With HSEsol, we obtain for the Te_S defect (site 1 of 3) in a sheet of Hf2Pt2S3Se5 (1/9 substitution) an ionization energy of 6.14 eV.
With HISS, we obtain for the (100) surface of LiRaAgAs2 in I-4m2 (9.2 Å thick) an ionization energy of 3.03 eV.
Calculations on the (11-20) surface of MgCdZn2Te4 in R3m (11.0 Å film) with HSE06 yield an ionization energy of 5.84 eV.
Calculations on the (110) surface of In3NP2 in Cmc2_1 (3.8 Å thick) with vdW-DF-C09 yield an ionization energy of 5.43 eV.